DFT results

| formula | space group | theory | remark | highest optical phonon frequency at Γ [1/cm] |
|---|---|---|---|---|
| Ta5Mo | P-3m1 | EAM (force field) | without LO-TO splitting | 190 |
| Fe5Pt4Pd | P4/mmm | GGA-PBEsol | without LO-TO splitting | 268 |
| BaBi₂O₄ | R3̄m, rhombohedral | rVV10 | without LO-TO splitting | 633 |
| Al₃Ge₂Mg₃Pt | P6̄2m, hexagonal | PET-OMAD-S (machine-learned potential) | without LO-TO splitting | 345 |
| BiF₆Fr₂ | P3̄m1, trigonal | GGA-PBEsol | without LO-TO splitting | 452 |
| Rh₄SbZn₃ | I4/mmm, tetragonal | GGA-PBEsol | without LO-TO splitting | 230 |
| FeGa₅Ru₄ | P4/mmm, tetragonal | MACE-MPA-0 (machine-learned potential) | without LO-TO splitting | 197 |
| O₆ScTaTi | P4₂nm, tetragonal | GGA-PBEsol | without LO-TO splitting | 828 |
| MgRuO4 | P21/c | GGA-PBEsol | without LO-TO splitting | 726 |
| N₃Ti₄ | R3̄m, rhombohedral | MACE-MPA-0 (machine-learned potential) | without LO-TO splitting | 569 |
| Ni4GeSi3 | Pmn21 | SevenNet-l3i5 (machine-learned potential) | without LO-TO splitting | 368 |
| strontium metasilicate | Pna2₁, orthorhombic | rigid-ion Morse (force field) | without LO-TO splitting | 992 |
| BrCa₄IN₂ | R3̄m, rhombohedral | GGA-PBEsol | without LO-TO splitting | 476 |
| Al₅Co₄Ir | Cmmm, orthorhombic | GGA-PBEsol | without LO-TO splitting | 420 |
| Hf₃P₄Ti | P3m1, trigonal | GGA-PBEsol | without LO-TO splitting | 404 |
| Pd₃Zr | I4/mmm, tetragonal | SOGGA | without LO-TO splitting | 192 |
| MgAu2Sn | Fm-3m | MACE-MPA-0 (machine-learned potential) | without LO-TO splitting | 170 |
| Rh₃TiZr₂ | Immm, orthorhombic | PET-OMat-S (machine-learned potential) | without LO-TO splitting | 256 |
| Cd₃HgS₂Te₂ | P3m1, trigonal | PET-MAD-S 1.6+D3(BJ) (machine-learned potential) | without LO-TO splitting | 273 |
| Cl₂Se₂Th | C2/m, monoclinic | PET-MAD-S 1.6+D3(BJ) (machine-learned potential) | without LO-TO splitting | 290 |
| Cd₅SSeTe₃ | R3m, rhombohedral | PET-OMat-S (machine-learned potential) | without LO-TO splitting | 253 |
| CuGa₂Ti₆ | P6̄2m, hexagonal | GGA-PBEsol | without LO-TO splitting | 289 |
| In2Al2PSb3 | Cm | GGA-PBEsol | without LO-TO splitting | 383 |
| Fe3Ni2 | Pmna | EAM (force field) | without LO-TO splitting | 307 |